{"formula": "wurtzite AlN", "sg": "P63mc", "case": "As on Al's site, charge 0", "xc": "r²SCAN", "Bader charge of N (mean over 3 atoms 1.9 Å from the defect's centre) [e]": -2.06, "Bader charge of N (one atom 2.7 Å from the defect's centre) [e]": -2.34, "Bader charge of Al (mean over 6 atoms 3.1 Å from the defect's centre) [e]": 2.40, "Bader charge of Al (mean over 5 atoms 3.2 Å from the defect's centre) [e]": 2.40, "Bader charge of Al (one atom 4.7 Å from the defect's centre) [e]": 2.42, "Bader charge of N (mean over 3 atoms 4.9 Å from the defect's centre) [e]": -2.39}
{"formula": "a-SiO2", "case": "one HCl molecule, bottleneck of one cell, ring = 9 Si + 9 O, d(bottleneck center–nearest atom) = 2.51 Å in the unperturbed host, guest–host d_min = 1.70 Å for H···O", "xc": "r2SCAN on r2SCAN+rVV10 geometries", "remark": "not checked against measurements; a learned potential made the glass", "barrier to permeation (highest point of the easiest path through the glass, relative to the free gas) [eV]": 0.36, "barrier to diffusion (highest point of the easiest path through the glass, relative to the lowest site) [eV]": 0.56}
{"formula": "amorphous Ga2O3", "case": "O atom (bonded to 3 Ga; 3.12 Å from the defect) at an O vacancy (charge +2; the missing O was bonded to 3 Ga; nearest metals Ga at 2.1 Å, Ga at 2.4 Å, Ga at 3.0 Å, Ga at 3.2 Å and Ga at 3.5 Å)", "xc": "LAK on r2SCAN geometries", "remark": "such values missed their lab check; a learned potential made the glass; the structure isn't a minimum in HSE06; includes a lasting rearrangement of the glass", "quadrupole coupling C_Q of ¹⁷O [MHz]": 4.71}
{"formula": "splitting of surface-bound PF into adsorbed fluorine and phosphorus atoms on Si-terminated tetragonal MoSi2(112)", "xc": "optB88-vdW//rev-vdW-DF2", "remark": "the same calculation in rev-vdW-DF2 missed its lab check", "activation barrier from the adsorbed reactant [eV]": 0.43}
{"formula": "amorphous MoO3 surface bearing 4.1 OH groups per square nanometer, a model of the native oxide on Mo metal", "case": "reaction O-H* + HfCp(NMe2)3 → O-Hf(C5H5)(NMe2)2* + HNMe2 (HfCp(NMe2)3 = (cyclopentadienyl)tris(dimethylamido)hafnium), cell footprint 1.46 nm²", "xc": "HSE06-D3(BJ)//r2SCAN+rVV10", "remark": "not checked against measurements; its electronic state is in doubt; one patch of a glass that a learned potential made", "reaction energy (from the separated reactants to the adsorbed products) [eV]": -2.22, "reaction energy (from the separated reactants to the separated products) [eV]": -1.53}
{"formula": "gallium monophosphide", "case": "point defect V_P, charge +2, spin 1/2, about C3v symmetry, nucleus: P with 4 Ga at 2.31 to 2.39 Å, 2.31 Å from the atom with the most spin, mean of 3 alike", "xc": "r2SCAN on HSE06 geometries", "remark": "this charge is never the stable one; the isotropic part lacks core polarization", "isotropic ³¹P hyperfine coupling a [MHz]": 6.32, "axial ³¹P hyperfine coupling b (A∥ = a + 2b) [MHz]": 5.54}
{"formula": "baddeleyite-type hafnium(IV) oxide", "case": "point defect V_Hf, charge -1, spin 1/2, about C1 symmetry, nucleus: Hf with 7 O at 2.05 to 2.24 Å, 5.77 Å from the atom with the most spin", "xc": "DD-PBE0 on HSE06 geometries", "remark": "the state is in doubt", "net spin on the atom (in its Voronoi cell) [electrons]": 0.000}
{"formula": "hexagonal tungsten monocarbide", "sg": "P-6m2, no. 187", "case": "point defect Co_W, chemical-potential range limited by precipitation of the pure elements or by vacancies forming spontaneously, without other compounds as competing phases", "xc": "PBEsol on r2SCAN geometries", "remark": "not checked against measurements", "solution energy (W-rich, Co from bulk Co) [eV]": 2.69, "solution energy (C-rich, Co from bulk Co) [eV]": 2.20}
{"formula": "otherwise H-covered Si(001)-2×1", "case": "reaction SiHCl3(g) → SiHCl2* + Cl* (dissociative adsorption; SiHCl2 goes to the P atom and Cl to the Si atom) at the two atoms of one dimer (bare Si and bare P), 2.36 nm² cell", "xc": "r2SCAN+rVV10", "length of the new Si-P bond in the product [Å]": 2.24, "length of the new Cl-Si bond in the product [Å]": 2.09}
{"formula": "SiClN(C(CH3)(NCH3))(CH3)(ads) on Ni2Si(100) with Ni surface termination (δ phase, axis convention b < a < c)", "xc": "optB88-vdW//rev-vdW-DF2", "remark": "the same calculation in rev-vdW-DF2 missed its lab check", "formation energy (against CH4(g), NH3(g), SiH4(g), HCl(g) and H2(g)) [eV]": 0.85}
{"formula": "the third transition state in the aqueous cleavage of the Si-Si bond of SiH2(OH)-SiH2PH2 (a cluster model of phosphorus-doped silicon) by HF2⁻", "case": "3 further explicit waters, etchant at 1 mol/L, associative path; at this point: 3 H transfers", "xc": "B3LYP-D4/C-PCM", "Si-Si distance (bond to the leaving group) [Å]": 3.964, "magnitude of the imaginary frequency [cm-1]": 880}
{"formula": "pair of neutral C and K atoms in vacuum", "case": "energetically most favorable electronic state identified", "xc": "scalar-relativistic r2SCAN", "highest occupied orbital energy (1.4 Å apart) [eV]": -3.30, "highest occupied orbital energy (1.5 Å apart) [eV]": -3.11, "highest occupied orbital energy (1.6 Å apart) [eV]": -2.96, "highest occupied orbital energy (1.8 Å apart) [eV]": -2.93, "highest occupied orbital energy (2 Å apart) [eV]": -3.22, "highest occupied orbital energy (2.2 Å apart) [eV]": -3.37}
{"formula": "Ca5Si3", "sg": "I4/mcm", "case": "r2SCAN structure", "xc": "PBEsol", "remark": "the structure isn't fully relaxed", "ballistic conductance per area (across the (001) plane) [×10¹⁵ S/m²]": 0.0740, "ballistic conductance per area (across the (100) plane) [×10¹⁵ S/m²]": 0.0780, "ballistic conductance per area (across the (110) plane) [×10¹⁵ S/m²]": 0.0812, "ballistic conductance per area (across the (101) plane) [×10¹⁵ S/m²]": 0.0793, "ballistic conductance per area (across the (111) plane) [×10¹⁵ S/m²]": 0.0809}
{"formula": "pair of neutral Co and Mo atoms in vacuum", "case": "lowest-energy state found, separate α and β spatial orbitals", "xc": "scalar-relativistic Hartree-Fock", "remark": "unlike r2SCAN's", "net number of unpaired spins (1 Å apart)": 5, "net number of unpaired spins (1.1 Å apart)": 1, "net number of unpaired spins (1.2 Å apart)": 1, "net number of unpaired spins (1.3 Å apart)": 1, "net number of unpaired spins (1.4 Å apart)": 1}
{"formula": "WF surface species on an WSi2(112) slab (tetragonal, Si-terminated)", "xc": "rev-vdW-DF2", "shortest bond from adsorbate W to surface Si [Å]": 2.49, "shortest bond from adsorbate W to surface W [Å]": 3.23, "W-F bond length within the adsorbate [Å]": 1.88}
{"formula": "gaseous In(allyl)2⁻", "case": "anion of: bis(allyl)indium", "xc": "ωB97M-V//ωB97X-D3(BJ)", "ground-state spin multiplicity": 1}